Computed values

With r²SCAN, we obtain for Ag1 La1 Ni1 (Cmcm, No. 63) an ε_2^inter(3 eV) of 9.9 and an ε_2^inter(5 eV) of 6.1.
Calculations on Co2 La1 Si2 Sr1 (P4mm, No. 99) with r²SCAN yield a mean atoms-in-molecules (AIM) charge on Sr of 1.23 e, a mean atoms-in-molecules (AIM) charge on La of 1.05 e, a mean atoms-in-molecules (AIM) charge on Co of -0.62 e and a mean atoms-in-molecules (AIM) charge on Si of -0.52 e.
With r²SCAN+rVV10, we obtain for C4H12N2O8P2Zn2 (P-1, No. 2) a number of 2p electrons per nitrogen atom in filled states of 3.7, a centre of gravity of the occupied N 2p states with respect to the top of the valence band of -7.02 eV, a number of 1s electrons per hydrogen atom in filled states of 0.6, a centre of gravity of the occupied H 1s states with respect to the top of the valence band of -5.81 eV, a number of 3d electrons per zinc atom in filled states of 9.9 and a centre of gravity of the occupied Zn 3d states with respect to the top of the valence band of -3.95 eV.
With r²SCAN, we obtain for Ag2 O12 Te4 W1 (C2/c, No. 15) an energy spacing of the two uppermost valence bands of 0.00 eV.
Calculations on Am1 Fe1 Na1 O6 W1 (P2_1, No. 4) with r²SCAN+U yield a magnitude of m_s(Fe) with SOC of 3.43 μ_B, a magnitude of m_s(Am) with SOC of 5.23 μ_B and a total spin magnetization with SOC of 1.84 μB per formula unit.
With r²SCAN+rVV10, we obtain for C19H18O3 (P-1, No. 2) a theoretical energy gap of 3.25 eV.
Calculations on Ra2SrF6 (Immm) with r²SCAN yield an energy spacing of the two uppermost valence bands of 0.00 eV.
With r²SCAN, we obtain for Ca1 Co1 La3 (C2/m, No. 12) a mean atomic volume of 35.5 Å3/atom.